At the B3LYP-D4/C-PCM level, the first transition state along the HF-mediated Si–O hydrolysis pathway of an aqueous Si(OSiH3)F2-OSiH3 cluster representing SiO2 (3 further explicit waters, etchant at 1 mol/L, associative path; at this point: Si-O forms) shows an interatomic distance r(Si-O) for the bond to the departing group of 1.613 Å, an absolute value of the imaginary frequency of 156 1/cm, an interatomic distance r(Si-O) for the developing bond of 2.304 Å and an angle between the incoming and leaving groups at the reaction center of 83 °. At the ωB97M-V//ωB97X-D3(BJ) level, the gas-phase dissociative ionization e⁻ + Hf(NH2)(NMe2)3 → Hf(NH2)(NMe2)2 + NMe2⁺ + 2 e⁻ (remark: not checked against measurements; a ground state's spin is unsure; the ion is taken intact, though it has a lower isomer) shows a thermochemical reaction threshold ΔE(0 K) of 12.93 eV. According to transition-state theory on optB88-vdW//r2SCAN+rVV10, SiCl4 adsorbed on amorphous SiO2 after drying, with exposed, strained Si and a free OH coverage of 1.4 per nm² (1.45 nm² supercell) (remark: not checked against measurements; one patch of a glass that a learned potential made; the slab has a lower form) has an Arrhenius activation energy E_a,des for desorption of the intact molecule, T = 250 °C of 0.62 eV, a log10(k_des/s⁻¹) for molecular desorption at 150 °C of 8.5, a log10(k_des/s⁻¹) for molecular desorption at 250 °C of 9.9, a log10(k_des/s⁻¹) for molecular desorption at 350 °C of 10.9 and a log10(k_des/s⁻¹) for molecular desorption at 450 °C of 11.5. According to harmonic transition-state theory on r2SCAN+rVV10//rev-vdW-DF2, the reaction SiClF2* → SiClF* + F* on Si-terminated C54-TiSi2(111) (remark: the same calculation in rev-vdW-DF2 missed its lab check on barriers) has a log10 k_f(200 °C) in s⁻¹ of 7.1, a log10 k_f(300 °C) in s⁻¹ of 8.1, a log10 k_f(400 °C) in s⁻¹ of 8.8 and a 300 °C reverse rate constant per site at unit coverages, log10(k/s⁻¹) of 11.8. According to harmonic transition-state theory on r2SCAN+rVV10//rev-vdW-DF2, the reaction CHC* + O* → C2* + OH* on the Ru(10-15) surface (remark: the same calculation in rev-vdW-DF2 missed its lab check on barriers; a lower path, on which other bonds change too, may exist) has a log10 of the forward rate constant in site⁻¹ s⁻¹ at 200 °C and unit coverages of -9.2, a log10 of the forward rate constant in site⁻¹ s⁻¹ at 300 °C and unit coverages of -5.4, a log10 of the forward rate constant in site⁻¹ s⁻¹ at 400 °C and unit coverages of -2.6 and a 300 °C reverse rate constant per site at unit coverages, log10(k/s⁻¹) of -3.0. According to DFT (r2SCAN), cubic ReO3 has a cell parameter a of 3.746 Å. Measurements on it find a = 3.75 Å (cubic ReO3 type, approximate value). At the RPBE ΔSCF on r2SCAN+rVV10 geometries level, a C atom (in C6H5S; bonded to H and 2 C, and to 2 W of the surface) of reacted PhSH (split into C6H5S (on W) and H (on W)) on bare W(110) (coverage 0.88 per nm²) (remark: not checked against measurements; other products may be lower) shows a core-level C 1s binding-energy shift (relative to C bonded to H and 2 C in gaseous PhSH, 1.39 and 1.39 Å from its heavy neighbours, after adding the adsorbate-free surface's work function) of -0.66 eV. According to harmonic transition-state theory on optB88-vdW//rev-vdW-DF2, COH* → CO* + H* on N/Ti-terminated TiN(100) (remark: the same calculation in rev-vdW-DF2 missed its lab check on barriers) has a log10 k_f(200 °C) in s⁻¹ of 4.6, a log10 k_f(300 °C) in s⁻¹ of 6.0, a log10 k_f(400 °C) in s⁻¹ of 6.9 and a 300 °C reverse rate constant per site at unit coverages, log10(k/s⁻¹) of -4.7. According to DFT (r2SCAN), wurtzite AlN alloyed with Zn and Hf at 16.7% and 16.7% of the cation sites, respectively (zero external stress, random alloy modelled by one Al32Zn8Hf8N48 SQS) (remark: the same calculation in HSE06 missed its lab check) has a computed electronic band gap (counting any defect levels) of 2.43 eV. At the r2SCAN ΔSCF on r2SCAN+rVV10 geometries level, an N atom (bonded to 2 C and In, and to Ga of the surface) of intact adsorbed In(NMe2)3 on clean amorphous InGaZnO4 surface (adsorbed at a surface density of 0.86 × 10¹⁴ per cm²) (remark: its lab check passed, but had no case like this; one small patch, and a learned potential made the glass) shows a BE(N 1s) relative to E_vac of the surface prior to adsorption (single-line experimental calibration) of 404.18 eV. At the r2SCAN+rVV10 level, yttrium-doped Hf0.5Zr0.5O2, monoclinic P21/c polymorph, 6.25% cation-site substitution, 1.56% of O sites vacant as compensation (zero external stress, random alloy modelled by one Hf15Zr15Y2O63 SQS) shows a pseudocubic short-axis length of 5.151 Å, an intermediate axis length of the pseudocubic unit cell of 5.204 Å and a pseudocubic long-axis length of 5.315 Å. According to r2SCAN-D4/SMD//B3LYP-D4, Si-Si bond oxidation by peracetic acid in water (Si cluster model Si(SiH3)2F-SiH3) (3 extra explicit H2O, [etchant] = 1 M, multistep oxidation pathway) (remark: this method missed its lab check) has a complexation free energy at 25 °C (reactant complex minus separated reactants) of 25.9 kJ/mol, a ΔG of the adduct intermediate with respect to the separate reactants at 25 °C of 38.3 kJ/mol, a relative free energy ΔG of transition state 2 (2 H transfers accompanying Si–O formation and rupture of Si–Si and O–O) at 25 °C with the separated reactants taken as zero of 36.2 kJ/mol and a G_rel of the product complex (25 °C, reference: infinitely separated reactants) of -480.6 kJ/mol.